Task: estimate the HISS result for an interstitial O₂ molecule in amorphous In-Ga-Zn oxide (In:Ga:Zn = 1:1:2) (void-adjacent site where it sits as triplet O₂ in charge state 0, neither O bonded to a metal, EF at the CBM, relative to O₂ gas) (remark: a learned potential made the glass; not checked against measurements, and a related check on crystals missed; without dispersion; one site in one model; includes a lasting rearrangement of the glass).
Answer: formation energy (charge -2) -1.78 eV

Task: estimate the scalar-relativistic MP2 result for the indium–iridium neutral-atom pair in isolation (lowest-energy state found, zero impact parameter, as a function of c.m. collision energy) (remark: not checked against measurements; lacks spin-orbit coupling, which matters here).
Answer: distance of closest approach (at 1 eV) 1.943 Å, distance of closest approach (at 3 eV) 1.868 Å, distance of closest approach (at 10 eV) 1.710 Å, distance of closest approach (at 30 eV) 1.505 Å and distance of closest approach (at 100 eV) 1.243 Å

Q: What does r2SCAN-D4//ωB97X-D3(BJ) give for the gas-phase dissociative ionization e⁻ + SnH2(tBu) → SnH(tBu)⁺ + H + 2 e⁻ (remark: not checked against measurements)?
A: The thermochemical threshold energy at 0 K is 9.36 eV.

Q: What does RPBE ΔSCF on r2SCAN+rVV10 geometries give for a C atom (bonded to 3 H and N; one of 4 alike) of intact adsorbed SiMe2(NMe2)2 on pristine CoSi₂(111) terminated by a complete Si–Co–Si triple layer (surface coverage 0.91 nm⁻²) (remark: not checked against measurements; the hole is probably overscreened in this small cell)?
A: The core-level C 1s binding-energy shift (relative to C bonded to 3 H and N in gaseous SiMe2(NMe2)2, after adding the adsorbate-free surface's work function) is -0.06 eV.

Q: What does LC-ωPBE-D3(BJ)/SMD//B3LYP-D4 give for the aqueous cleavage of the Si-H bond of Si(SiH3)3-H (a cluster model of silicon) by water (helped by ethylenediamine) (3 additional explicit water molecules, 1 M etchant, associative mechanism) (remark: this method missed its lab check)?
A: The Gibbs energy barrier at 25 °C (largest rise from the reactants or any minimum reached first) is 88.8 kJ/mol and the log10 of the Eyring rate per bond in s⁻¹ (25 °C, 1 mol/L of etchant) is -2.8.

Task: estimate the DFT (PBEsol) result for wurtzite GaN alloyed with Li and Ti at 2.08% and 4.17% of the cation sites, respectively (σ = 0, single SQS configuration, Ga₄₅Ti₂LiN₄₈) (remark: not checked against measurements).
Answer: lattice constant a 3.189 Å and lattice constant c 5.181 Å

Q: What does r2SCAN+rVV10 give for the reaction RuO4 → RuO3* + O* on disordered RuO₂ adlayer on Ru(0001) with surface OH coverage of 3.8 per nm² (model of native RuOx on Ru) (surface cell area 1.57 nm²) (remark: this method missed its lab check on barriers; a structure isn't fully relaxed; includes a rearrangement of the surface; its electronic state is in doubt; one patch of a glass that a learned potential made)?
A: The activation barrier (from the adsorbed state) is 0.82 eV.

Task: estimate the RPBE-D3//r2SCAN+rVV10 result for GaMe3 adsorbed on bare amorphous InGaZnO4 (molecular adsorption, coverage 0.86 nm⁻²) (remark: not checked against measurements; one small patch, and a learned potential made the glass; at best metastable, as a reacted form is lower in r2SCAN+rVV10).
Answer: adsorption energy (negative if bound) -1.21 eV

Q: What does scalar-relativistic Hartree-Fock give for the zinc–hafnium neutral-atom pair in isolation (lowest state found, E(AB) − E(A) − E(B)) (remark: not checked against measurements; lacks spin-orbit coupling, which matters here)?
A: The interaction energy (1.6 Å apart) is 14.43 eV, the interaction energy (1.8 Å apart) is 7.494 eV, the interaction energy (2 Å apart) is 3.966 eV, the interaction energy (2.2 Å apart) is 2.150 eV, the interaction energy (2.4 Å apart) is 1.206 eV and the interaction energy (2.6 Å apart) is 0.698 eV.

Task: estimate the r2SCAN-D4/SMD//B3LYP-D4 with 12 explicit outer waters result for the aqueous complexation reaction [In(H₂O)₆]³⁺ + C₆H₄N₃⁻ = [In(C₆H₄N₃)(H₂O)₅]²⁺ + H₂O (ligand, in any protonation state: benzotriazole) (remark: the same calculation in ωB97M-V/SMD missed its lab check; the method's mean absolute error on like measurements is 1.9 log units).
Answer: log10 of the binding constant at 25 °C 4.0

Task: estimate the r2SCAN+rVV10 result for TiO₂:La,P (α-PbO₂ type, 1 La_Ti + 1 P_Ti per 8 f.u.) (relaxed to zero stress, lowest-energy configuration sampled, SG P1) (remark: not checked against measurements; the α-PbO2-type cell is probably only metastable; the α-PbO2-type cell is partly reconstructed; the α-PbO2-type cell's phonons weren't tested).
Answer: shortest lattice constant 4.876 Å, middle lattice constant 5.215 Å, longest lattice constant 5.706 Å, volume per formula unit 35.67 Å³ and largest displacement from an ideal site 1.05 Å

Q: What does optB88-vdW//r2SCAN+rVV10 give for MoCl5 adsorbed on a full inhibitor layer of (dimethylamino)trimethylsilane (bound by SiMe3(NMe2) → SiC5H14N* + ½ H2; 2.0 per nm²), less one molecule per cell, on bare Co(0001) (1.47 nm² cell) (remark: not checked against measurements)?
A: The molecular adsorption energy (negative if bound) is -4.67 eV.

Q: What does r2SCAN+rVV10 give for the reaction [C2H3O2]* + Ru(tmm)(CO)3 → [C2H3O2]Ru(tmm)(CO)2* + CO (Ru(tmm)(CO)3 = tricarbonyl(trimethylenemethane)ruthenium) at a full inhibitor layer of acetic acid (bound by AcOH → C2H3O2* + ½ H2; 7.4 per nm²), less one molecule per cell, on bare W(110) surface (surface cell area 1.48 nm²) (remark: an unconfirmed saddle)?
A: The Bader charge of the reacting O atom at the transition state is -1.24 e, the Bader charge of the reacting Ru atom at the transition state is 0.91 e and the Bader charge of the reacting C atom at the transition state is 1.12 e.

Q: What does LAK + Boltzmann transport with a constant mean free path give for tetragonal Hf₄NiP (P4/mcc) (r2SCAN-relaxed structure) (remark: the same calculation in r2SCAN missed its lab check; a component's sign depends on the scattering that is assumed)?
A: The ordinary weak-field Hall coefficient at 295 K (negative if electron-like) (field along a) is -1.00 ×10⁻¹⁰ m³/C, the ordinary weak-field Hall coefficient at 295 K (negative if electron-like) (field along c) is -7.68 ×10⁻¹⁰ m³/C and the ordinary weak-field Hall coefficient at 295 K (negative if electron-like) (averaged over directions) is -3.23 ×10⁻¹⁰ m³/C.

Task: estimate the r2SCAN with semicore states result for an In atom (bonded to 5 O at 2.05 to 2.20 Å) in glassy In₂O₃ (quenched, defect-free, sample ID 4) (remark: such values missed their lab check, which had only other elements; a learned potential made the glass).
Answer: quadrupole coupling C_Q of ¹¹⁵In -233 MHz

Task: estimate the optB88-vdW//r2SCAN+rVV10 result for tricarbonyl(trimethylenemethane)ruthenium adsorbed on a full inhibitor layer of butanoic acid (bound by nPrCOOH + OH* → C4H7O2* + H2O; 3.4 per nm²) on amorphous SiO2 with 4.1 OH per nm² (1.45 nm² cell) (remark: not checked against measurements; one patch of a glass that a learned potential made; the slab has a lower form).
Answer: molecular adsorption energy (negative if bound) -0.94 eV

Task: estimate the r2SCAN-D4//PBE0-D3(BJ) result for the gas-phase reaction SiMe2(OMe)2 → SiMe(OMe)2 + Me.
Answer: bond dissociation enthalpy at 298 K 369.4 kJ/mol

Q: What does rev-vdW-DF2 give for TiCpNCl adsorbed on N/Ti-terminated TiN(100) (remark: this method missed its lab check)?
A: The formation energy (against Ti(s), CH4(g), HCl(g), NH3(g) and H2(g)) is 1.76 eV.

Task: estimate the r2SCAN meta-GGA result for Nd-doped polar orthorhombic HfO₂ (Pca2₁) with Nd on 6.25% of cation sites and charge-compensating vacancies on 1.56% of O sites (film orientation (001), -2% biaxial strain, Hf₃₀Nd₂O₆₃ simulation cell, one quasi-random structure) (remark: not checked against measurements).
Answer: lattice constant a 5.169 Å, lattice constant b 4.953 Å and lattice constant c 5.166 Å

When ZnSe (F-43m) is measured, the defect level above the valence band is 500 meV, or 0.5 eV (for P, acceptor, deeper of two levels) and the defect level above the valence band is 400 meV (for P, acceptor, substitutional).
Task: estimate the DD-RSH-CAM result for P replacing Se in zincblende ZnSe (remark: a lower state may be missing; this method missed its lab check).
Answer: transition level above valence band (0/-1) 0.74 eV and transition level below conduction band (0/-1) 2.34 eV

Q: What does r2SCAN+rVV10 give for a lone copper adatom on monolayer MoS₂?
A: The distance to the nearest S atom (at its lowest site) is 2.23 Å, the height above the clean surface's outermost atom (at its lowest site) is 1.24 Å, the Bader charge (at its lowest site) is 0.44 e and the magnitude of its Hirshfeld spin moment (at its lowest site) is 0.27 μB.

Q: What does ωB97M-V//ωB97X-D3(BJ) give for the gas-phase dissociation InH2(hmds) → InH2 + hmds (hmds: bis(trimethylsilyl)amido) (remark: not checked against measurements)?
A: The bond dissociation energy at 0 K is 3.52 eV.

Q: What does transition-state theory on PBEsol give for a single Ru adatom at a square-microfaceted A step of Ru(0001) whose edge has Ti in every third site (remark: the same calculation in r2SCAN+rVV10 missed its lab check on barriers; the adatom is metastable, as it's lower once it enters or rearranges the surface; the added element's arrangement is assumed; the prefactor is assumed, and may be tenfold off)?
A: The rate per path of descending the step by exchange (25 °C) is 5.4e+07 s⁻¹, the rate per path of descending the step by exchange (100 °C) is 5e+08 s⁻¹, the rate per path of descending the step by exchange (250 °C) is 6.2e+09 s⁻¹ and the rate per path of descending the step by exchange (400 °C) is 2.5e+10 s⁻¹.

Q: What does rev-vdW-DF2//r2SCAN+rVV10 give for the reaction [C5HF6O2]* + Hf(NMe2)4 → NMe2* + [C5HF6O2]Hf(NMe2)3 (Hf(NMe2)4 = tetrakis(dimethylamido)hafnium) at a full inhibitor layer of hexafluoroacetylacetone (enol) (bound by Hhfac + NH2* → C5HO2F6* + NH3; 1.7 per nm²) on a-Si₃N₄ with 4.3 NH₂/nm² and 4.3 NH/nm² (surface cell area 1.16 nm²) (remark: not checked against measurements; its edge-sharing tetrahedra may be unusually reactive; one patch of a glass that a learned potential made; the slab has a lower form)?
A: The transition-state energy (relative to the separated reactants) is 1.57 eV, the activation barrier (from the adsorbed state) is 2.15 eV, the reaction energy (from the separated reactants to the adsorbed products) is -1.83 eV and the reaction energy (from the separated reactants to the separated products) is -0.92 eV.

Task: estimate the r2SCAN ΔSCF on r2SCAN+rVV10 geometries result for a C atom (in C2H5O; bonded to 2 H, O and C) of reacted EtOH (split into C2H5O (on Ga) and H (on N)) on bare (101̄0) face of GaN (surface coverage 1.01 nm⁻²) (remark: not checked against measurements; other products may be lower).
Answer: core-level C 1s binding-energy shift (relative to C bonded to 2 H, O and C in gaseous EtOH) -1.80 eV, initial-state part of the C 1s shift (relative to C bonded to 2 H, O and C in gaseous EtOH) -0.14 eV and final-state (screening) part of the C 1s shift (relative to C bonded to 2 H, O and C in gaseous EtOH) -1.66 eV

Task: estimate the r2SCAN meta-GGA result for C on As's site at the As core of the 30° Shockley partial in cubic GaAs (F4̄3m) (Burgers vector 1/6⟨112⟩, line along ⟨110⟩, glide plane (111), core structure: glide set, with its core atoms paired along the line, one defect per 16.0 Å of line) (remark: this method missed its lab check in Si; includes the potential of a charged line, which depends on the cell).
Answer: binding energy to the dislocation (positive if they attract, Fermi level 0.1 eV above the valence band) 0.54 eV and binding energy to the dislocation (positive if they attract, Fermi level 0.65 eV above the valence band) 0.54 eV

Task: estimate the r2SCAN meta-GGA result for V_O in a-Ga-Zn-O (Ga:Zn = 2:1) (simulation cell of 168 atoms, sample ID 7, Fermi level at the conduction band bottom, energies vs. ½O₂) (remark: a learned potential made the glass; not checked against measurements).
Answer: formation energy at the most stable site (charge 0) 3.09 eV

Q: What does transition-state theory with Eckart tunneling on r2SCAN-D4//ωB97X-D3(BJ) give for the vapor-phase conversion of RhCl(CO)₂ and SiH(CH₃)₃ into RhH(CO)₂ and SiCl(CH₃)₃ by exchange of ligands (remark: not checked against measurements; overstated, as the saddle lies below the reactants)?
A: The log10 of the rate constant in cm³ molecule⁻¹ s⁻¹ (100 °C, high-pressure limit) is -9.5, the log10 of the rate constant in cm³ molecule⁻¹ s⁻¹ (200 °C, high-pressure limit) is -10.0, the log10 of the rate constant in cm³ molecule⁻¹ s⁻¹ (300 °C, high-pressure limit) is -10.8 and the log10 of the rate constant in cm³ molecule⁻¹ s⁻¹ (400 °C, high-pressure limit) is -11.4.

Q: What does transition-state theory on optB88-vdW//r2SCAN+rVV10 give for the reaction AcOH → C2H3O* + O* + H* (in which further bonds part too; AcOH = acetic acid) on bare Mo(110) surface (surface cell area 1.12 nm², p = 10 Pa) (remark: r2SCAN+rVV10 missed its lab check on sticking probabilities; other bonds change too)?
A: The log10 of the reverse rate constant in s⁻¹ (250 °C) is -14.8.

Task: estimate the r2SCAN-D4//ωB97X-D3(BJ) result for the gas-phase dissociation Al(vinyl)Cl → Al(vinyl) + Cl (remark: not checked against measurements).
Answer: bond dissociation energy at 0 K 3.90 eV

Task: estimate the r2SCAN+rVV10 result for the reaction Si-C + NH3 → Si-NH2 + H-C of one molecule with one Si-C bond in non-crystalline SiCN hydrogenated to 39 at.% H (cell formula Si₃₆N₂₂C₂₈H₅₄) (at one 1.89 Å Si–C bond selected for a low-energy product, attacked Si coordinated by 1 H, 1 N and 2 C, leaving C by 1 H and 3 Si at 90°, 110° and 146° to that bond) (remark: the glass is a bond-switching model).
Answer: zero-point correction to the energy of the molecule beside the bond before it reacts (relative to the free gas and the empty glass) 0.03 eV and zero-point correction to the reaction energy (from the free gas and the empty glass) 0.07 eV

Task: estimate the RPA+rSE@PBEsol//r2SCAN+rVV10 result for H₂O(ads) on Si₀.₅Ge₀.₅(100)-(2×1)-Cl, with two Cl per dimer, one on each atom (molecular adsorption, coverage 0.82 nm⁻²) (remark: not checked against measurements; one random arrangement of the alloy).
Answer: adsorption energy (negative if bound) -0.56 eV